Calculated properties

## oxygen vacancy near the a-ZrO₂/a-SiO₂ interface, z = 5.6 Å into a-ZrO₂ (z = 0 at interface 1), bonding neighbors: 3 Zr
HSE06 results
remark: one site in one model; the glass itself may hold the carrier; this method missed its lab check; includes rebonding
energy of the vertical +1 → 0 charge transition level measured from the valence band edge of amorphous ZrO₂: 5.20 eV
energy gained by relaxing the defect in charge state 0 from the geometry of charge state +1: 0.73 eV
energy of the vertical 0 → +1 charge transition level measured from the valence band edge of amorphous ZrO₂: 3.42 eV
energy gained by relaxing the defect in charge state +1 from the geometry of charge state 0: 1.05 eV
ΔQ between the relaxed geometries of charge states +1 and 0: 13.2 amu^½ Å